Calculated properties

HSE12s predicts that an ordered Sn0.5Ge0.25Si0.25(001) slab in No. 11 (14.0 Å film, hydrogen-capped) has a calculated minimum direct band gap of 0.975 eV. GGA-PBEsol predicts that the (11-20) surface of CaPuO4 in R-3m (5.8 Å film) has a net magnetization of 0.3 Bohr magnetons per atom. r²SCAN predicts that the (100) surface of ScRuCoP2 in I-4m2 (5.7 Å film) has a surface energy of 2.0 J/m^2. r²SCAN gives a HfScN2(110) slab in No. 123 (4.5 Å film) a ⟨dNN⟩ of 2.187 Å, a film thickness measured between the outermost atomic centers of 2.244 Å and a shortest interatomic contact of 2.156 Å. HSE03 gives a CoFe3Ta2(10-10) slab in No. 194 (12.2 Å film) a density of electronic states g(E) within roughly 0.2 eV on either side of the Fermi level of 0.628 states/eV per atom, a spin polarization around the Fermi energy of 16.14 % and a maximum site-projected spin moment of 3.342 μ_B. r²SCAN+D3(BJ)-ATM gives a Sn-for-Al substitution (Sn_Al) in AlSrSi2 in No. 164 (12.5% Sn) a density of electronic states g(E) within roughly 0.4 eV on either side of the Fermi level of 0.181 states/eV per atom. r²SCAN predicts that an AlCoFe4(110) slab in No. 123 (7.9 Å film) has a ⟨dNN⟩ of 2.414 Å, a film thickness measured between the outermost atomic centers of 6.990 Å and a shortest interatomic contact of 2.363 Å. r²SCAN predicts that GaAl4Zn3 in No. 166 (remark: doubtful) has a θD from elastic constants of 297.8 K. r²SCAN predicts that Zn substituting for Au (next to 3 Mg and 6 Sc) in MgScAu in P-62m (1 in 9) has a cell parameter a of 7.398 Å, a cell length c of 3.807 Å, an average nearest-neighbor distance at the 9-coordinate dopant site of 2.906 Å and a relative variation of the volume per atom of -0.062 %. HSE gives V2NbTa3C6 in No. 99 a density of electronic states g(E) within roughly 0.4 eV on either side of the Fermi level of 0.342 states/eV per atom. SCAN+rVV10 predicts that PtRh5 in No. 189 has a density of electronic states g(E) within roughly 0.4 eV on either side of the Fermi level of 1.674 states/eV per atom. GGA-PBEsol gives a Si-for-C substitution (Si_C) in Nb2CN in No. 187 (1 in 8) a density of electronic states g(E) within roughly 0.4 eV on either side of the Fermi level of 0.404 states/eV per atom. HSE gives a P-for-O substitution (P_O) (next to 1 Hf and 2 Ti) in Ti2HfGeO8 in No. 71 (1 in 32) a calculated largest energy gap near the Fermi level of 1.927 eV, a calculated E_gap (HOMO-LUMO) of 1.927 eV, a total spin moment per cell of 1 μ_B and a maximum site-projected spin moment of 0.503 μ_B. HSE gives Sn substituting for Ga in Ti5Ru4Ga in P4/mmm (1 in 4) a ΔE_sub of 1.3 eV. PBEsol+SOC predicts that a Fe2YGeP(100) slab in No. 107 (3.9 Å film) has a calculated energy gap of 0.0 eV. r²SCAN+rVV10 gives a Ni2RhTe6(10-10) slab in No. 162 (5.8 Å film) a WF of 5.2 eV. GW (G₀W₀@r²SCAN) gives Ca substituting for Mg (next to 2 S and 4 Se) in Mg5S4Se in I4/mmm (1 in 25) a calculated largest energy gap near the Fermi level of 4.169 eV and a calculated E_gap (HOMO-LUMO) of 4.169 eV. HSE gives a Cr-for-Ta substitution (Cr_Ta) in M'-gadolinium tantalate (1 in 4) a calculated E_gap (HOMO-LUMO) of 2.413 eV, a total spin moment per cell of 29 μ_B and a maximum site-projected spin moment of 6.944 μ_B. HSE predicts that La8P4Se2S in C2/m has a formation energy of -1.9 eV/atom. r²SCAN+rVV10 gives WIr3 in Pm-3m (remark: doubtful: it includes the strain energy of another functional's geometry) a formation energy of -0.3 eV/atom. r²SCAN gives a Hg-for-Zn substitution (Hg_Zn) in ZnCu2Zr2 in No. 127 (1 in 6) a density of electronic states g(E) within roughly 0.4 eV on either side of the Fermi level of 0.817 states/eV per atom. r²SCAN gives In substituting for Zr (15-fold site) in Mn5Si3-type Zr5Si3 in P63/mcm (1 in 20) a ΔE_sub of 1.9 eV. r²SCAN+rVV10 gives a Sn-for-Al substitution (Sn_Al) (next to 10 Al and 3 Co) in Al5Co2 in No. 194 (1 in 20) a ΔE_sub of 1.2 eV. PET-MAD-S 1.6+D3(BJ) (machine-learned potential) predicts that FrICl2 in No. 166 has a formation energy of -1.5 eV/atom.